{"formula": "tetragonal ScZrBi", "sg": "I4/mmm", "case": "neutral native bismuth interstitial, 30-atom cell", "xc": "BEEF-vdW", "density of electronic states g(E) within roughly 0.4 eV on either side of the Fermi level [states/eV per atom]": 0.810}